Simulation summary

According to r2SCAN, SiWO₅ in I4mm (remark: doubtful: it includes the strain energy of another functional's geometry) has a formation energy from the elements of -2.3 eV per atom.